First-principles data

Calculations on CsZnBe2F8 in R-3 with r²SCAN yield an energy above hull (E_hull) of 60 meV/atom, an atomisation energy per atom of 4.30 eV per atom and a crystallographic density Dx of 3.55 g/cm3.
With r²SCAN, we obtain for SrRhZn in Pnma a Rh–Zn nearest-neighbor distance of 2.61 Å and a Sr–Rh nearest-neighbor distance of 3.07 Å.
Calculations on Fe3Ni12Ga in P4/mmm with r²SCAN yield a 3d-projected local density of states at the Fermi level per eV per iron atom of 0.20, a 3d-projected local density of states at the Fermi level per eV per nickel atom of 0.54, a 4s-projected local density of states at the Fermi level per eV per gallium atom of 0.053 and a 4p-projected local density of states at the Fermi level per eV per gallium atom of 0.18.
Calculations on NbW2MoB4 in Amm2 with r²SCAN yield a density of states at the Fermi level of 0.34 per eV per atom.
Calculations on Ti6RhAu in Pm-3 with r²SCAN yield an unscreened intraband plasma energy of 3.06 eV, a lowest bare plasma energy over all polarisations of 3.01 eV, a lowest-energy plasmon of 13.88 eV, a localised surface plasmon Q factor (−ε1/ε2) for 633 nm light of 0.47, a fraction of incident sunlight absorbed by an opaque specimen of 37 % and a light transmittance τv of a 10 nm layer of 23 %.
With r²SCAN, we obtain for Co21In2B6 in Fm-3m a zz component of the In electric-field-gradient tensor in its principal axis system of 0.00 ×10²¹ V/m², a zz component of the B electric-field-gradient tensor in its principal axis system of 0.33 ×10²¹ V/m², a quadrupole asymmetry parameter for boron of 0.00, an abs(CQ) for B of 0.319 MHz and a highest NQR transition frequency for B of 0.160 MHz.
Calculations on Sr2CaAuN in P4/mmm with r2SCAN+rVV10 yield a Ca–N nearest-neighbor distance of 2.38 Å, a Sr–N nearest-neighbor distance of 2.58 Å and a Sr–Au nearest-neighbor distance of 3.51 Å.
With r2SCAN+rVV10, we obtain for LiCeEuSe3 in Cmcm an average electron effective mass of 1.00 m_e.
Calculations on FeRhAl2 in P4/mmm with r²SCAN yield an absorptive part of the interband relative permittivity at 0.5 eV of 11, an absorptive part of the interband relative permittivity at 0.75 eV of 31, an absorptive part of the interband relative permittivity at 1 eV of 34, an absorptive part of the interband relative permittivity at 1.25 eV of 37, an absorptive part of the interband relative permittivity at 1.5 eV of 33 and an absorptive part of the interband relative permittivity at 2 eV of 16.
With r2SCAN+rVV10, we obtain for Na3Ce3SnS8 in R-3m a Sn–S nearest-neighbor distance of 2.64 Å, a Ce–S nearest-neighbor distance of 2.82 Å and a Na–S nearest-neighbor distance of 2.90 Å.
Calculations on Pd5Au5Zn2 in C2/m with r²SCAN yield a ρλ product along the least favorable axis of 13.4 ×10⁻¹⁶ Ω m².
Calculations on Ag2Zn2Al3 in C2/m with r²SCAN yield a 4d-projected local density of states at the Fermi level per eV per silver atom of 0.048, a 3d-projected local density of states at the Fermi level per eV per zinc atom of 0.009 and a 3p-projected local density of states at the Fermi level per eV per aluminum atom of 0.27.
Calculations on C20H36N2O4 in P-1 with HSE yield a computed electronic band gap of 4.78 eV.
With r2SCAN shifted to the HSE06 gap, we obtain for K2Cr2HAsO10 in P3221 a long-wavelength refractive index of 1.81, an ε∞ of 3.29, a real refractive index (589 nm) of 1.86, a Δn(λ → ∞) of 0.061, a birefringence (λ = 589 nm) of 0.065 and an Abbe value of 23.
Calculations on Li2MgSiS4 in Pmn21 with r2SCAN shifted to the HSE06 gap yield a long-wavelength refractive index of 2.01, an ε∞ of 4.03, a real refractive index (589 nm) of 2.06, a Δn(λ → ∞) of 0.013, a birefringence (λ = 589 nm) of 0.016 and an Abbe value of 27.
Calculations on KLuPo2 in P63/mmc with r2SCAN+rVV10 yield a hole effective mass in the ab plane of 0.33 m_e and a mh* (∥ c) of 6.4 m_e.
With r2SCAN+rVV10, we obtain for Tl3IF2 in P21/m an electron effective mass at 2° from c* of 0.34 m_e, a me* (2° from [100]) of 0.56 m_e and an electron effective mass along the b axis of 0.68 m_e.
Calculations on (C4H6O2N2)(C4H4O4) in P-1 with r2SCAN+rVV10 yield a zz component of the N electric-field-gradient tensor in its principal axis system of -6.87 ×10²¹ V/m², a quadrupole asymmetry parameter for nitrogen of 0.44, an abs(CQ) for N of 3.39 MHz and a highest NQR transition frequency for N of 2.92 MHz.
With r²SCAN, we obtain for Ti4TaRh3 in P4/mmm an E_form of -0.62 eV per atom.
With HSE, we obtain for BiInAl2S6 in C2/c a computed min. direct gap of 2.59 eV, a computed SOC-corrected band gap of 2.10 eV and a computed SOC-corrected minimum direct gap of 2.41 eV.
With r2SCAN+rVV10, we obtain for K2PbCeS4 in P2/m a number of 3p electrons per potassium atom in filled states of 6.0, a K 3p-band center vs. VBM (occupied states) of -13.32 eV, a number of 6s electrons per lead atom in filled states of 1.9, a Pb 6s-band center vs. VBM (occupied states) of -6.36 eV, a number of 6p electrons per lead atom in filled states of 1.5 and a number of 5d electrons per cerium atom in filled states of 2.1.
Calculations on YTiSi in P4/nmm with r²SCAN yield a zz component of the Si electric-field-gradient tensor in its principal axis system of 0.53 ×10²¹ V/m² and a quadrupole asymmetry parameter for silicon of 0.00.
With r2SCAN+rVV10, we obtain for Li4Y3NpTe8 in R-3m a valence-band effective DOS at 300 K of 4.4e+19 cm⁻³, an E(VB) − E(VB−1) in the spin channel of the valence-band maximum of 0.00 eV and an energy distance to the opposite-spin VBM of 0.57 eV.
With HSE, we obtain for CaSbF5 in Cc a computed electronic band gap of 6.05 eV.